DFT results

Compound, Symmetry, Theory, Result
TiPt₅P, P4/mmm, PBEsol, density of states within about 0.2 eV of the Fermi energy 0.611 states/eV per atom
ScCoTiSi₂, C2/m, SCAN+rVV10, density of states within about 0.2 eV of the Fermi energy 0.520 states/eV per atom
NbTiSnS₆, P3m1, r²SCAN+rVV10, "ρ_calc 4.050 g/cm3; mean nearest-neighbour distance 2.488 Å; lattice parameter a 3.490 Å; lattice parameter c 17.56 Å; ⟨dNN⟩ (Nb site, 6-fold coordination) 2.498 Å"
Ti₂V₃Cu, R3̄m, HSE06, lowest q = 0 optical phonon frequency ν_opt (minus sign if imaginary) 115.2 cm^-1